| Compound | Symmetry | System | Method | Remark | Result |
|---|---|---|---|---|---|
| monoclinic Zr2RhCu | No. 11 | (012) surface | r2SCAN+rVV10 | - | surface energy 2.0 J/m² |
| tetragonal ZnBeO2 | No. 122 | - | TASK | - | calculated band gap 4.2 eV |
| monoclinic Ca3Ga2N4 | No. 15 | (101) surface | DFT (r2SCAN) | - | surface energy 1.1 J/m² |
| tetragonal ordered BeTe0.75Se0.25 | No. 115 | - | r2SCAN+rVV10 | - | lattice thermal conductivity in its best direction at 300 K by the Boltzmann equation in r2SCAN 46.90 W/(m K) |
| hexagonal tricobalt nitride | - | - | DFT (r2SCAN) | - | formation energy 0.2 eV per atom |
| monoclinic Ge2S3 | No. 12 | - | hybrid DFT (HSE06) | - | calculated least direct gap 2.82 eV |
| orthorhombic lanthanum indate | No. 62 | - | DFT (r2SCAN) | - | shear modulus 63 GPa; Young's modulus 167 GPa |
| LaYO2(O2) | Cm | temperature: 600 | hybrid DFT (HSE06) | - | lattice thermal conductivity along c at 600 K by the Boltzmann equation in HSE06 3.01 W/(m K) |
| orthorhombic Hf3ZnN | No. 63 | (001) surface | DFT (r2SCAN) | - | surface energy 2.1 J/m² |
| hexagonal Ti5CuBi3 | No. 193 | - | DFT (r2SCAN) | - | density 9.18 g/cm³; energy above competing phases 16 meV/atom; cohesive energy 4.01 eV/atom; states at Fermi level 0.55 per eV per atom |
| double perovskite La2FeCrO6 | No. 14 | - | r2SCAN+U | - | lowest optical vibration at Γ 82 cm⁻¹ |
| monoclinic Sc6Ni2N | No. 14 | - | DFT (r2SCAN) | - | density 4.12 g/cm³; energy above competing phases 21 meV/atom; cohesive energy 4.95 eV/atom; states at Fermi level 1.06 per eV per atom |
| Fe2TiO5 | Cmcm | - | DFT (r2SCAN) | without scattering by spins | lattice thermal conductivity along a at 300 K by the Boltzmann equation in r2SCAN 7.72 W/(m K); lattice thermal conductivity along b at 300 K by the Boltzmann equation in r2SCAN 6.81 W/(m K); lattice thermal conductivity along c at 300 K by the Boltzmann equation in r2SCAN 8.96 W/(m K); mean lattice thermal conductivity with one isotope of each element at 300 K by the Boltzmann equation in r2SCAN 7.84 W/(m K); lattice thermal conductivity in its best direction at 300 K by the Boltzmann equation in r2SCAN 8.96 W/(m K) |
| tetragonal BaLa2ZnS5 | No. 140 | - | hybrid DFT (HSE06) | - | formation energy -2.1 eV per atom |
| Mn3Co4Sn | I4/mmm | (112) surface | DFT (r2SCAN) | - | surface energy 1.9 J/m² |
| triclinic InMoO3 | No. 2 | - | DFT (r2SCAN) | - | largest atomic moment 0.77 μB; magnetisation 0.00 T; lead of parallel spins over the best other order -7 meV per magnetic atom |